| Crystal | Symmetry | Theory | Remark | Magnetic moment per atom [μB/atom] |
|---|---|---|---|---|
| clinoenstatite (MgSiO3) | P21/c | r2SCAN meta-GGA | - | 0.00 |
| monoclinic magnesium dimolybdate (MgMo2O7) | P2_1/c | HSE06 hybrid DFT | - | 0.00 |
| hexagonal Pd2As | - | r2SCAN meta-GGA | - | 0.00 |
| Tm2Rh3Ge5 | C2/c | r2SCAN meta-GGA | 4f moments left out | 0.00 |